DFT results

Formula	Space group	Case	Method	Result
InMn2NaS4	#121	-	optB88-vdW	directional harmonic mean hole mass ⟨1/mh*⟩⁻¹ 1.591 m_0; highest spin moment of any atom 4.127 Bohr magnetons
ZrHfCo4Si4	#12	+1.5% axial strain along [001] at fixed cross-section	PET-OMat-S (machine-learned potential)	energy relative to the unstrained structure 2.615 meV per atom; tension-positive uniaxial stress 4.151 GPa